Calculations on a sheet of ZrS2I2 in C2/m (1 layer) with r2SCAN+D3(BJ)-ATM yield a computed energy band gap of 1.8 eV.
With HSE06, we obtain for the Bi2SnZn (110) surface in I-42d, #122 (6.9 Å film) (remark: doubtful) a computed energy band gap of 0.2 eV.
Calculations on the (110) surface of CsClF in I4/mmm (12.0 Å film) with r2SCAN+SOC yield a computed energy band gap of 3.6 eV.
With r²SCAN, we obtain for Cu2AlGaSeTe3 in Cm (remark: doubtful: the gap is so narrow that the bands may be crossed or inverted) a computed energy band gap of 0.1 eV.
With PBE0@PBE, we obtain for the K2RbCl3 (010) surface in Immm, #71 (12.7 Å film) a computed energy band gap of 6.9 eV.
With PBEsol, we obtain for the Cu5Pt2Ge (100) surface in Pbam, #55 (10.5 Å film) a computed energy band gap of 0.0 eV.
With r²SCAN, we obtain for the Rb2SbF5 (001) surface in Cmcm, #63 (16.9 Å film) a computed energy band gap of 5.0 eV.
Calculations on a film with its surfaces parallel to the (10-11) planes of W3Te4 (about 14 Å thick, with Se for the outermost Te) with rev-vdW-DF2 yield a computed energy band gap of 0.0 eV.
Calculations on the (110) surface of WCr in Pm-3m (10.6 Å film) with HSE12 yield a computed energy band gap of 0.0 eV.
With PBEsol, we obtain for AlIn2Sb3 in Imm2 a computed energy band gap of 0.0 eV.
Calculations on the Sn4Co (100) surface in P4/nbm, #125 (9.3 Å film) with r2SCAN+rVV10 yield a computed energy band gap of 0.0 eV.
Calculations on Sc3TeSe in P2_1/m, #11 with r²SCAN yield a computed energy band gap of 0.0 eV.
With HSE06, we obtain for GaIrZr4 in I422, #97 a computed energy band gap of 0.0 eV.
With HSE06, we obtain for a film with its surfaces parallel to the (010) planes of SnAgAu4 (about 13 Å thick (on the ordered crystal's own axes), with In for the outermost Au) a computed energy band gap of 0.0 eV.
With SOGGA, we obtain for La2Zn3Ag5 in C2 a computed energy band gap of 0.0 eV.
Calculations on the GaTlSe2 (100) surface in I4/mcm, #140 (4.0 Å film) with GW (G0W0@PBE) yield a computed energy band gap of 2.3 eV. As measured, bulk GaTlSe2 (C2/c) has a band gap of 1.93 eV (indirect).
With PBEsol+U, we obtain for TiSiO4 in P6_3mc, #186 a computed energy band gap of 4.1 eV.
With HSE06, we obtain for the (100) surface of Ni4Cu3Zn in I4/mmm (7.9 Å film) a computed energy band gap of 0.0 eV.
Calculations on the PtCo5Mn6 (001) surface in Immm, #71 (6.1 Å film) with HISS yield a computed energy band gap of 0.0 eV.
Calculations on the AlMoHf6 (100) surface in I4/mmm, #139 (4.5 Å film) with HSEsol yield a computed energy band gap of 0.0 eV.
Calculations on a freestanding sheet of PbGeI4 in C2/m, #12 (1 layer) with HSE06 yield a computed energy band gap of 3.0 eV.
Calculations on ZnCu2SiTe2Se2 in P1, #1 with rMS-RPBEl yield a computed energy band gap of 0.5 eV.
With r²SCAN, we obtain for the Mo6Ta (100) surface in I4/mmm, #139 (4.7 Å film) a computed energy band gap of 0.0 eV.
With HISS+SOC, we obtain for a freestanding sheet of Pt4HfS4Se6 in Cm, #8 (1 layer) a computed energy band gap of 1.6 eV.